{"compound": "amorphous In-Ga-Zn oxide (In:Ga:Zn = 4:2:3)", "system": "Zn atom (bonded to 3 O; to 4 O without the defect; 1.92 Å from the defect) at an O vacancy (charge 0; the missing O was bonded to 1 In, 1 Ga and 2 Zn; nearest metals Ga at 1.7 Å, Zn at 1.9 Å, Zn at 2.0 Å, In at 2.9 Å and Ga at 3.2 Å)", "method": "HSE06 on r2SCAN geometries", "remark": "such values missed their lab check; a learned potential made the glass", "C_Q(⁶⁷Zn) [MHz]": 27.8}
{"compound": "lone ruthenium adatom on suspended monolayer graphene with a subnanometre one-ring pore (six C atoms removed) whose 6 edge atoms are each capped by one hydrogen atom", "system": "relaxed adsorption geometry", "method": "r2SCAN+rVV10", "net atomic charge of Ru from Bader analysis [e]": 0.48, "Hirshfeld-partitioned spin magnetization on Ru [μB]": 1.71, "spin moment of the whole cell (N↑ − N↓) [μB]": 2, "nearest-neighbour Ru–C distance [Å]": 2.14}
{"compound": "AlN(0001) with every outermost Al singly capped (OH:H2O = 3:1)", "system": "etch step *Al + *OH + HF(g) → *Al-F + H2O(g) (HF turning OH into H2O), cell area 1.00 nm²", "method": "r2SCAN+rVV10", "remark": "other bonds change too; the polar slab has an unscreened field; the surface is metastable, as it has a lower form", "zero-point energy correction to the activation barrier, relative to the adsorbed state [eV]": 0.00, "ΔZPE_ads (before reaction) [eV]": 0.09}
{"compound": "half-monolayer (2×1) phase of O in triply coordinated sites on Mo(110)", "system": "C atom (in C3H9Si; bonded to 3 H and Si; one of 3 alike) of reacted SiMe3Cl (split into C3H9Si (on O) and Cl (on Mo)), 0.89 nm⁻² coverage", "method": "r2SCAN ΔSCF on r2SCAN+rVV10 geometries", "remark": "not checked against measurements; other products may be lower", "C 1s XPS chemical shift vs. C bonded to 3 H and Si in TMCS vapor with the work function of the adsorbate-free surface added [eV]": -1.03, "initial-state part of the C 1s shift (relative to C bonded to 3 H and Si in gaseous SiMe3Cl, after adding the adsorbate-free surface's work function) [eV]": 0.64, "final-state (screening) part of the C 1s shift (relative to C bonded to 3 H and Si in gaseous SiMe3Cl, after adding the adsorbate-free surface's work function) [eV]": -1.67}
{"compound": "Si-I", "system": "osmium at an interstitial site (Os_i), charge 0, spin 1, about Td symmetry, nucleus: Si with 4 Si at 2.35 to 2.39 Å and 1 Os at 2.71 Å, 2.71 Å from the atom with the most spin, mean of 6 alike", "method": "HSE06", "remark": "rough, as it's sensitive to the k-mesh; the isotropic part lacks core polarization", "²⁹Si HFC A_xx (principal value of smallest magnitude) [MHz]": 6.03, "middle principal silicon-29 HFC value by magnitude [MHz]": 6.05, "²⁹Si HF tensor principal value A_ii (largest in magnitude) [MHz]": 7.48}
{"compound": "Ge-I", "system": "hydrogen-vacancy pair (H_i–v_Ge), total magnetization (μB): 0 for q = -1, 1 for q = -2", "method": "HSE06", "remark": "the spin is unsure; other motions may carry the capture; such barriers missed their lab check, and real ones can be far lower", "non-radiative hole-capture barrier by Marcus theory, starting from charge state -2 [eV]": 0.46}
{"compound": "underdense amorphous InGaZnO4 of density 5.53 g/cm³", "system": "In atom (neighbours O at 2.17, 2.17, 2.20, 2.22, 2.29 and 2.31 Å; nearest metal Zn at 3.04 Å; 4.66 Å from the defect) at an O vacancy (charge +1; the missing O was bonded to 1 Ga and 2 Zn; nearest metals Ga at 1.6 Å, Zn at 1.9 Å, Ga at 3.0 Å, Zn at 3.2 Å and Ga at 3.7 Å)", "method": "r2SCAN", "remark": "not checked against measurements; a learned potential made the glass; this method's Ga and In couplings were 30 to 70% too small in two measured radicals; the isotropic part lacks core polarization; this form is never the stable one in HSE06", "isotropic ¹¹⁵In HFCC [MHz]": 40.6, "¹¹⁵In A-tensor principal value (smallest by absolute value) [MHz]": 39.9, "middle eigenvalue of the In-115 hyperfine matrix (ordered by magnitude) [MHz]": 40.3, "principal value of A(¹¹⁵In) with the largest magnitude [MHz]": 41.6}
{"compound": "O2-for-N substitution in a suspended h-BN monolayer", "method": "r2SCAN+rVV10", "remark": "a lower bound, as the guest's own compounds aren't counted; not checked against measurements", "neutral defect formation energy (B-rich, O from O2 gas) [eV]": -4.14, "neutral defect formation energy (N-rich, O from O2 gas) [eV]": -1.45}
{"compound": "amorphous In-Ga-Zn-O (In:Ga:Zn = 5:1:3)", "system": "O atom (bonded to 2 In and 2 Zn; 3.45 Å from the defect) at an O vacancy holding one H (charge -1; as H on metal; the missing O was bonded to 1 Ga and 2 Zn; nearest metals In at 1.6 Å, In at 1.8 Å, Zn at 1.9 Å, Zn at 3.5 Å and In at 3.6 Å)", "method": "r2SCAN", "remark": "such values missed their lab check; a learned potential made the glass; it may ionize in a larger cell; metals trap two of the electrons, and in HSE06 such forms are almost never as stable as charge +1", "¹⁷O QCC (C_Q) [MHz]": -2.47, "asymmetry parameter of the nuclear quadrupole interaction": 0.60}
{"compound": "tetragonal P42/nmc phase of Hf0.5Zr0.5O2 with La (6.25% of cation sites) and Al (6.25% of cation sites), charge-balanced by vacancies on 3.12% of the O sublattice", "system": "fully relaxed, single Hf14Zr14La2Al2O62 SQS", "method": "PBEsol", "remark": "the same calculation in r2SCAN+rVV10 missed its lab check; the tetragonal cell is distorted, and is tetragonal only on average", "mean static relative permittivity at constant strain": 32.3, "minimum principal value of the static relative permittivity tensor at fixed strain": 24.7, "intermediate principal static dielectric constant at constant strain": 33.8, "maximum principal value of the clamped static dielectric tensor (constant strain)": 38.5}
{"compound": "amorphous GeS2", "system": "reaction S-S + HF → S-F + H-S of one molecule with one S-S bond, at one 2.05 Å bond picked as typical, with the attacked S bonded to 1 S and 1 Ge, and the leaving S to 2 S at an angle of 107° to the bond", "method": "PBE0-D3(BJ) on r2SCAN+rVV10 geometries", "remark": "a learned potential made the glass", "theoretical band gap E_g at Γ of the pristine host (no molecule present) [eV]": 3.29, "theoretical Γ–Γ gap of the periodic cell at the reactant-complex geometry [eV]": 3.27, "theoretical supercell band gap at Γ in the product state [eV]": 3.29}
{"compound": "dissociation of HfH2 into HfH and H in the gas phase", "method": "CCSD(T)//ωB97X-D3(BJ)", "remark": "not checked against measurements", "bond dissociation energy (BDE) at 0 K [eV]": 2.83}
{"compound": "amorphous In-Ga-Zn-O (In:Ga:Zn = 3:2:1)", "system": "O atom (neighbours Ga at 1.85 Å (which has 3 O), Zn at 1.92 Å (4 O), In at 2.13 Å (5 O); 3.26 Å from the defect) at an O vacancy holding two H (charge +1; as H2; the missing O was bonded to 2 In, 1 Ga and 1 Zn; nearest metals Ga at 2.0 Å, Zn at 2.6 Å, In at 2.8 Å, In at 3.1 Å and In at 3.6 Å)", "method": "HSE06 on r2SCAN geometries", "remark": "a learned potential made the glass; it may ionize in a larger cell; this form is never the stable one in HSE06", "s-orbital spin population in the atom's PAW sphere [electrons]": 0.011, "p-electron spin moment of the atom within its PAW sphere [electrons]": 0.048}
{"compound": "the reaction W((CH3)3CN)2* → W(CH3C(CH2)(CH3)N)((CH3)3CN)* + H* on W(110)", "method": "rev-vdW-DF2", "r(C···H) of the scissile bond in the transition structure [Å]": 1.41, "rigid-slab imaginary frequency at the first-order saddle point, given as a positive number [cm^-1]": 1014, "net adsorbate charge at the transition state from Bader analysis [e]": -1.91, "zero-point energy contribution to the forward activation barrier [eV]": -0.20}
{"compound": "α-quartz SiO2", "space_group": "P3221", "system": "As on Si's site next to P on Si's site, charge -1, spin 1/2, about C1 symmetry, nucleus: O with 1 Si at 1.57 Å and 1 As at 1.93 Å, 1.93 Å from the atom with the most spin", "method": "PBEsol on HSE06 geometries", "remark": "this charge is never the stable one", "¹⁷O Fermi contact term [MHz]": -16.3, "¹⁷O anisotropic HFCC A_aniso (A∥ = A_iso + 2A_aniso) [MHz]": -10.0, "¹⁷O quadrupole coupling constant [MHz]": -3.09, "local spin population from Voronoi analysis [electrons]": 0.072}
{"compound": "bare Cu(111)", "system": "C atom (bonded to H and 2 C, and to Cu of the surface) of intact adsorbed hexafluoroacetylacetone (enol), coverage 1.14 per nm²", "method": "r2SCAN+rVV10", "d(C–H) [Å]": 1.08, "shortest C-C bond distance [Å]": 1.40, "longest C–C bond length [Å]": 1.47, "length of the C-Cu bond to the substrate [Å]": 2.20, "vertical distance above the highest heavy atom of the adsorbate-free surface [Å]": 2.2}
{"compound": "the reaction Ta((CH3)3CN)(N(CH3)2)3(g) + 2 SiH3N(CH3)2(g) → TaSi2(s) + CH3C(CH2)CH3(g) + 4 CH3NCH2(g) + 2 HCN(g) + 15/2 H2(g)", "method": "optB88-vdW//rev-vdW-DF2", "remark": "this method missed its lab check, putting depositions too far uphill", "reaction energy (electronic) [eV]": 9.75, "free energy of reaction, ΔG_r, at 200 °C and a partial pressure of 1 bar for each gas [eV]": 0.75, "free energy of reaction, ΔG_r, at 300 °C and a partial pressure of 1 bar for each gas [eV]": -0.80, "free energy of reaction, ΔG_r, at 400 °C and a partial pressure of 1 bar for each gas [eV]": -2.36}
{"compound": "elementary step CH3CC* + * → CH2CC* + H* on NbSi2(10-12) with Si termination", "method": "harmonic transition-state theory on r2SCAN+rVV10//rev-vdW-DF2", "remark": "the same calculation in rev-vdW-DF2 missed its lab check on barriers", "lg(k_fwd/s⁻¹) at 200 °C": 1.3, "lg(k_fwd/s⁻¹) at 300 °C": 3.3, "lg(k_fwd/s⁻¹) at 400 °C": 4.7, "log₁₀(k_−1/s⁻¹), reverse step, per site with θ = 1 for each reacting adsorbate, T = 300 °C": 4.7}
{"compound": "bare rutile TiO2(110)", "system": "C atom (in C3H9Si; bonded to 3 H and Si; C-Si 1.87 Å) of the adsorbed product of the step SiMe3(NMe2) → SiMe3* + NMe2*, coverage 0.87 per nm²", "method": "HSE06 ΔSCF on r2SCAN+rVV10 geometries", "remark": "its lab check passed, but had no case like this; the product may have lower forms", "binding energy E_b of the carbon 1s level with respect to the vacuum level of the surface without adsorbates (calibrated to one measured line) [eV]": 289.85}
{"compound": "gaseous CHClI", "system": "name: chloroiodomethyl radical", "method": "ωB97M-V//ωB97X-D3(BJ)", "adiabatic ionization potential [eV]": 7.99}
{"compound": "amorphous Si3N4 with NH2 and NH surface densities of 4.3 and 4.3 nm⁻²", "system": "etch step (*N)Si(OH)3 + H2O(g) → *NH + Si(OH)4(g) (H2O breaking the last Si-N back bond; once the site has reacted with 2 H2O), reaction site: Si, initial bonds to O: 1.62, 1.64 and 1.64 Å, to N: 1.75 Å, bond broken: 1.75 Å, cell area: 1.16 nm²", "method": "RPBE//r2SCAN+rVV10", "remark": "r2SCAN+rVV10 missed its lab check on barriers; its edge-sharing tetrahedra may be unusually reactive; one patch of a glass that a learned potential made; one site of one small amorphous model; the surface is metastable, as it has a lower form", "ΔE‡ relative to the adsorbed reactants [eV]": 1.70, "relative TS energy (separated reactants = 0) [eV]": 1.60, "reverse activation energy relative to the adsorbed products [eV]": 2.43}
{"compound": "monoclinic HfO2", "system": "hafnium-site ruthenium (RuHf), total magnetization (μB): 1 for q = -1, 0 for q = -2", "method": "r2SCAN", "remark": "the host also self-traps holes; such values missed their lab check", "emission FWHM at 0 K for hole capture in charge state -2 [eV]": 0.49}
{"compound": "surface reaction CH3CH_ads → CH2CH_ads + H_ads on CoSi2(110), Co/Si termination", "method": "RPBE//rev-vdW-DF2", "remark": "not checked against measurements", "ΔE_rxn (species adsorbed separately) [eV]": 0.36}
{"compound": "Pd3 cluster on Ru(0001)", "system": "most stable cluster geometry obtained, surface reaction not included", "method": "PBEsol", "remark": "the same calculation in r2SCAN+rVV10 missed its lab check", "E_b = [n E_adatom/slab − E_cluster/slab − (n − 1) E_slab]/n [eV]": 0.24, "dissociation energy for loss of one atom as an isolated adatom [eV]": 0.46, "energy per atom relative to the bulk metal [eV]": 0.10, "E_b/n relative to isolated gas-phase atoms (positive = bound) [eV]": 4.34}